## alpha-MoO3 in Pnma, Pd substituting for Mo, 12.5% Pd
LDA results
calculated gap between filled and empty levels: 0.000 eV

## AgNCO in P2$_1$/m, arsenic substitutional on carbon (AsC), 1 of 8 replaced
PBE0-1/3 results
calculated gap between filled and empty levels: 2.908 eV
net spin moment of the cell: 1 μB
largest spin moment on one atom: 0.439 μB

## In$_7$P$_6$Sb in P1, neutral antimony self-interstitial (Sb$_{\mathrm{i}}$), supercell of 28 atoms
PBEsol results
calculated gap between filled and empty levels: 0.000 eV

## Hf$_2$ZrN$_4$ in Cmcm
PBEsol results
calculated gap between filled and empty levels: 0.000 eV

## In$_7$GaAs$_5$Sb$_3$ in Pm, neutral indium vacancy (VIn) (site 7 of 7), supercell of 32 atoms
PBEsol results
calculated gap between filled and empty levels: 0.000 eV

## Mo$_2$SSe$_2$Te in P3m1, neutral molybdenum vacancy (VMo) (next to 3 S and 3 Se), supercell of 24 atoms
rev-vdW-DF2 results
calculated gap between filled and empty levels: 0.000 eV

## Sr$_2$TeBr$_2$ in R-3m, neutral interstitial hydrogen atom (H$_{\mathrm{i}}$), supercell of 35 atoms
HSE06+D3(BJ) results
calculated gap between filled and empty levels: 1.818 eV
net spin moment of the cell: 1 μB
largest spin moment on one atom: 0.279 μB

## Ti3Al in P63/mmc, Au substituting for Al, 1 in 6
HSE06 results
calculated gap between filled and empty levels: 0.000 eV

## AgAuS$_2$ in P-1
r²SCAN+rVV10 results
calculated gap between filled and empty levels: 0.037 eV

## Ag2ZnSnS3Te in P1, I substituting for Te, 1 in 5
r2SCAN results
remark: doubtful: the moment doesn't fit the electron count, so bands are partly filled on this k-mesh
calculated gap between filled and empty levels: 0.000 eV

## H3Fe2O3Cl in R-3m
HSE06 results
calculated gap between filled and empty levels: 3.053 eV
largest spin moment on one atom: 3.695 μB

## Mo$_3$VSeTe$_7$ in P3m1, iodine substitutional on tellurium (I$_{\mathrm{Te}}$) (site 6 of 7), 1 of 21 replaced
TM results
calculated gap between filled and empty levels: 0.000 eV

## W$_4$MoS$_{10}$ in R3m, phosphorus substitutional on sulfur (PS) (site 5 of 10), 1 of 30 replaced
HSE06+D3(BJ) results
calculated gap between filled and empty levels: 0.000 eV

## beryllia in P4$_2$/mnm, iron substitutional on beryllium (FeBe), 1 of 16 replaced
HSE06 results
calculated gap between filled and empty levels: 4.213 eV
net spin moment of the cell: 4 μB
largest spin moment on one atom: 3.584 μB

## Ag$_2$HgGeSe$_2$Te$_2$ in C2, sodium substitutional on silver (NaAg), 1 of 8 replaced
r²SCAN+rVV10 results
calculated gap between filled and empty levels: 0.148 eV

## Ga7AlP2Sb6 in R3m
r²SCAN+D3(BJ)-ATM+SOC results
calculated gap between filled and empty levels: 0.000 eV

## K$_4$Ta$_3$BiO$_{12}$ in Im-3m, molybdenum substitutional on tantalum (MoTa), 1 of 6 replaced
BEEF-vdW results
calculated gap between filled and empty levels: 0.000 eV

## Ba$_4$Ga$_8$PSe$_{15}$ in P2
HISS results
calculated gap between filled and empty levels: 1.413 eV
largest spin moment on one atom: 0.472 μB

## Zn4As2Se in Cmcm
LDA results
calculated gap between filled and empty levels: 0.085 eV

## β-GaS in P63/mmc, Ge substituting for S, 1 in 16
HSE06+D3(BJ) results
calculated gap between filled and empty levels: 0.738 eV

## indium(III) antimonide in P3m1, nitrogen substitutional on antimony (NSb), 1 of 18 replaced
r2SCAN results
calculated gap between filled and empty levels: 0.000 eV

## ZrSnS$_2$Se$_2$ in Cc, antimony substitutional on tin (SbSn), 1 of 4 replaced
LDA results
calculated gap between filled and empty levels: 0.000 eV

## Li$_4$OsH$_6$ in R-3c, neutral osmium-on-lithium antisite defect (OsLi) (6-fold site), supercell of 44 atoms
DD-RSH-CAM results
calculated gap between filled and empty levels: 2.262 eV
net spin moment of the cell: 1 μB
largest spin moment on one atom: 0.675 μB

## Y3ScO6 in R-3, Au substituting for Sc (site 1 of 2), 1 in 4
HSE06 results
calculated gap between filled and empty levels: 2.417 eV
net spin moment of the cell: 2 μB
largest spin moment on one atom: 0.944 μB